Computed values

Sm2Hf2O7 (space group Fd-3m), (331) surface, another cut
functional: r²SCAN
γ_surf: 1.44 J/m²

(001) CsLaRu4P4 surface (space group P4/mmm), another cut of the same face
functional: GGA-PBE
γ_surf: 0.49 J/m²

(011) OsPtSi surface (space group Pnma)
functional: r²SCAN
γ_surf: 2.25 J/m²

(150) LaIrSi2 surface (space group Cmcm)
functional: r²SCAN
γ_surf: 1.35 J/m²

(001) iridium(III) fluoride surface (space group C2/m)
functional: r²SCAN+rVV10
γ_surf: 0.15 J/m²

LaAlGe (space group I41md), (112) surface
functional: GGA-PBE
γ_surf: 0.84 J/m²

(10-12) YMgGeI surface (space group P3m1)
functional: r²SCAN
γ_surf: 0.41 J/m²

(110) ThNiSi surface (space group I41md), NM calculation
functional: r²SCAN+rVV10
γ_surf: 1.83 J/m²

Na2Pd2Ag (space group Immm), (001) surface
functional: r²SCAN
γ_surf: 0.46 J/m²

(0001) dibismuth tetroxide surface (space group P-3m1)
functional: GGA-PBE
γ_surf: 0.01 J/m²

(110) Heusler Pd2TiSn surface
functional: r²SCAN+rVV10
γ_surf: 1.62 J/m²

(100) ThRh3B surface (space group Pm-3m)
functional: r²SCAN+rVV10
γ_surf: 2.30 J/m²

Li2PtSn (space group F-43m), (110) surface
functional: r²SCAN
γ_surf: 0.89 J/m²

(221) PdTl surface (space group Pm-3m)
functional: r²SCAN+rVV10
γ_surf: 0.91 J/m²

(21-31) BaAuH surface (space group P63/mmc)
functional: r²SCAN+rVV10
γ_surf: 0.63 J/m²

(001) AcRu2Si2 surface (space group I4/mmm)
functional: GGA-PBE
γ_surf: 1.20 J/m²

(0001) HfPt5 surface (space group P-62m)
functional: r²SCAN
γ_surf: 1.79 J/m²

(0001) RbYCu2Sb2 surface (space group P-3m1)
functional: r²SCAN
γ_surf: 0.41 J/m²

(110) ZrMo2 Laves phase surface
functional: GGA-PBE
γ_surf: 2.63 J/m²

Nd2O2Se (space group P-3m1), (01-11) surface
functional: r²SCAN
γ_surf: 0.67 J/m²

(10-17) ordered Nd2Hf0.5Ti1.5O7 surface (space group R-3m), another cut of the same face
functional: r²SCAN
γ_surf: 1.21 J/m²

(111) spinel CdSc2S4 surface
functional: r²SCAN+rVV10
γ_surf: 0.96 J/m²

ThNi2 (space group P6/mmm), (10-11) surface, no spin
functional: GGA-PBE
γ_surf: 1.20 J/m²

(10-12) SrCuSi surface (space group P63/mmc)
functional: r²SCAN
γ_surf: 0.85 J/m²

(112) Cs2PdBr4F2 surface (space group I4/mmm)
functional: r²SCAN+rVV10
γ_surf: 0.19 J/m²

(110) SrGa4 surface (space group I4/mmm)
functional: GGA-PBE
γ_surf: 0.69 J/m²

(110) LiHfGe surface (space group P4/nmm)
functional: GGA-PBE
γ_surf: 1.08 J/m²

LaRh2Si2 (space group I4/mmm), (116) surface
functional: r²SCAN
γ_surf: 1.51 J/m²

ErPt (space group Cmcm), (111) surface
functional: r²SCAN
γ_surf: 1.18 J/m²

(221) NbIr3 surface (space group Pm-3m)
functional: r²SCAN
γ_surf: 3.12 J/m²

(111) YThBi4 surface (space group P4mm)
functional: r²SCAN+rVV10
γ_surf: 0.76 J/m²

(010) BaTh2Pt3 surface (space group Cmcm)
functional: GGA-PBE
γ_surf: 0.19 J/m²